Computed values

Q: What does r2SCAN meta-GGA give for the Al-S pair (Al_Si–S_O) in alpha-quartz silicon dioxide (charge +3, C1 symmetry, local vibrational mode: the only one, mainly a stretch of O-S, in a phonon gap) (remark: its lab check passed, but had no case like this; the structure may be metastable in r2SCAN)?
A: The harmonic wavenumber is 920 cm-1, the harmonic wavenumber (³⁴S in place of ³²S at the defect's S) is 913 cm-1 and the harmonic wavenumber (¹⁸O in place of ¹⁶O at an O 1.57 Å from the defect's S) is 887 cm-1.

Task: estimate the r2SCAN with a full core hole result for an O atom (neighbours Zn at 1.93 Å (which has 4 O), Zn at 1.95 Å (4 O), Zn at 2.00 Å (4 O), Zn at 2.13 Å (4 O)) in amorphous Ga-Zn oxide (Ga:Zn = 1:2) (defect-free, quenched sample 1, 1 eV broadening, energy scale calibrated to ZnO's measured peak) (remark: not checked against measurements; a learned potential made the glass).
Answer: peak cross-section of the O K-edge absorption (1st of 3 peaks) 1.08 Mb, peak cross-section of the O K-edge absorption (2nd of 3 peaks) 0.90 Mb and peak cross-section of the O K-edge absorption (3rd of 3 peaks) 0.47 Mb

Task: estimate the r2SCAN with HSE06 band edges result for a Nb substitutional on Ga (Nb_Ga) in gallium aluminum arsenide (Ga7AlAs8) in No. 216 (ordered-alloy cell, site 4a, As coordination number 4, mean interatomic distance to these As atoms 2.46 Å) (remark: spin-orbit coupling matters here, and is left out; less sure for a partly filled d or f shell; a charge may not be stable).
Answer: transition level above valence band (+2/+1) 0.01 eV and transition level below conduction band (+2/+1) 1.47 eV

Task: estimate the r2SCAN meta-GGA result for an O atom (bonded to 2 Ga and 2 Zn; 3.03 Å from the defect) at an O vacancy holding one H (charge +1; as H on metal; the missing O was bonded to 2 Ga and 1 Zn; nearest metals Ga at 1.6 Å, Zn at 2.6 Å, Ga at 2.7 Å, Ga at 2.9 Å and Ga at 3.1 Å) in amorphous 1:2:1 indium-gallium-zinc oxide (remark: not checked against measurements; a learned potential made the glass; without the cell's charged background, about 0.2 eV higher per unit of positive charge; with the core hole its sign may differ).
Answer: initial-state O 1s binding-energy shift (relative to its element's mean in the defect-free film) 0.18 eV and initial-state O 1s binding-energy shift (relative to the same atom without the defect) 0.03 eV

Q: What does r2SCAN ΔSCF give for a Ga atom (neighbours O at 1.85, 1.85, 1.86 and 1.92 Å; nearest metal Ga at 2.81 Å; 1.89 Å from the defect) at an O vacancy (charge +2; the missing O was bonded to 3 Ga; nearest metals Ga at 1.9 Å, Ga at 2.6 Å, Ga at 2.8 Å, Ga at 3.0 Å and Ga at 3.0 Å) in amorphous gallium-zinc oxide (5:1 Ga:Zn) (remark: not checked against measurements; a learned potential made the glass; includes a lasting rearrangement of the glass; without the cell's charged background, about 0.2 eV higher per unit of positive charge)?
A: The core-level Ga 2p binding-energy shift (relative to its element's mean in the defect-free film) is 0.34 eV.

Q: What does r2SCAN+rVV10 give for β-Si3N4(0001) with 6.0 OH and 6.0 NH per nm², after adsorbing 1.3 HF per nm² (1.50 nm² slab cell) (remark: a rebuilt layer, which a real surface needn't reach; the starting surface has a lower form)?
A: The mean Bader charge (added F bonded to 1 Si) is -0.89 e and the mean F-Si bond length (added F bonded to 1 Si) is 1.608 Å.

Q: What does RPBE give for diffusion of the Co self-interstitial along the coincidence interface of Si-terminated CoSi2(111) with bcc Ta(110) (5:8 coincidence cell, rotation angle 24.7°, Ta strained by 0.5% and -1.5%) (remark: the same calculation in r2SCAN missed its lab check; an idealized interface)?
A: The migration barrier (along [-101]) is 2.24 eV, the migration barrier (along [1-21]) is 2.24 eV, the migration barrier in the easiest direction minus the bulk's is -0.09 eV and the migration barrier in the easiest direction minus the bulk's, plus the segregation energy is 0.06 eV.

Q: What does HSE06 hybrid DFT give for the Ni interstitial (Ni_i) in alpha-aluminium oxide (charge +3, spin 1/2, about Ci symmetry, nucleus: Al with 6 O at 1.80 to 2.12 Å, 2.85 Å from the atom with the most spin, mean of 2 alike)?
A: The quadrupole coupling eQVzz/h of ²⁷Al is 3.06 MHz, the field-gradient asymmetry η is 0.82 and the net spin on the atom (in its Voronoi cell) is -0.001 electrons.